First-principles data

[transition-state theory on ωB97M-V//r²SCAN+rVV10] otherwise H-covered Si(001)-2×1, strained by −3.0% in its plane, reaction Cl* + H* → HCl(g) (recombinative desorption) with one atom from each of two neighbouring top atoms that aren't dimerised (SiH-Cl and SiH-H), 2.22 nm² cell (remark: r2SCAN+rVV10 missed its lab check on barriers; a lower path may exist): log10 of the rate coefficient for crossing the barrier, in s⁻¹, at 400 °C = -3.7, log10 of the rate coefficient for crossing the barrier, in s⁻¹, at 600 °C = 0.2, log10 of the rate coefficient for crossing the barrier, in s⁻¹, at 800 °C = 2.6, log10 of the rate coefficient for crossing the barrier, in s⁻¹, at 1000 °C = 4.2
[LAK on r²SCAN geometries] a-InGaZnO₄ (cooling rate 270 K/ps), O atom (bonded to 1 In and 2 Ga at 1.90 to 2.17 Å), defect-free, quenched sample 5 (remark: such values missed their lab check; a learned potential made the glass): C_Q (e²qQ/h) of ¹⁷O = 3.35 MHz